First-principles data

crystal & symmetry & method & result \\
\hline
HfZrPb$_2$O$_6$ & Fm$\bar{3}$m, #225 & r²SCAN & density 9.128 g/cm³; mean distance to the nearest neighbour 2.234 Å; lattice constant a 8.280 Å; mean distance from the Pb site to its 12 nearest neighbours 2.927 Å \\
Al$_3$Co & P4$_2$/mnm, #136 & GGA-PBE & density 3.772 g/cm³; mean distance to the nearest neighbour 2.366 Å; lattice constant a 6.266 Å; lattice constant c 6.275 Å; mean distance from the Al site to its first shell of neighbours 2.639 Å \\